First-principles data

[WCl6]⁻ dissolved in water, octahedral, spin multiplicity 2
functional: B3LYP-D4/C-PCM with no outer waters
remark: a structure keeps a stray imaginary mode
shortest bonded W–Cl distance: 2.358 Å
max. W-Cl bond distance: 2.363 Å